Calculated properties

With DFT-r2SCAN, we obtain for AlWReO₈ (space group P2/m, monoclinic) a magnetic moment of 0.00 μB per atom. Calculations on LaOs2Si2 (space group I4/mmm) with DFT-r2SCAN yield a magnetic moment of 0.00 μB per atom. With DFT-r2SCAN, we obtain for Y2WO6 (space group I-42m) a magnetic moment of 0.00 μB per atom. With DFT-PBE, we obtain for CrB-type vanadium monoboride a magnetic moment of 0.00 μB per atom. With DFT-r2SCAN, we obtain for Ti2Ge3Se (space group Cmcm) a magnetic moment of 0.00 μB per atom. Calculations on Ag₃InF₆ (space group P2₁/c, monoclinic) with DFT-r2SCAN yield a magnetic moment of 0.00 μB per atom. Calculations on PbAc₂I₂ (space group P3̄m1, trigonal) with rev-vdW-DF2 yield a magnetic moment of 0.00 μB per atom. Calculations on Si₅₃Se (space group F4̄3m, cubic) with DFT-r2SCAN yield a magnetic moment of 0.00 μB per atom. With HSE06+D3, we obtain for Sc2CO (space group I41/amd) a magnetic moment of 0.00 μB per atom. Calculations on NaAlPo2 (space group I4/mcm) with r2SCAN+rVV10 yield a magnetic moment of 0.00 μB per atom. With DFT-r2SCAN, we obtain for ThSe (space group Fm-3m) a magnetic moment of 0.00 μB per atom. Calculations on NaCl-type cadmium selenide with DFT-PBE yield a magnetic moment of 0.00 μB per atom.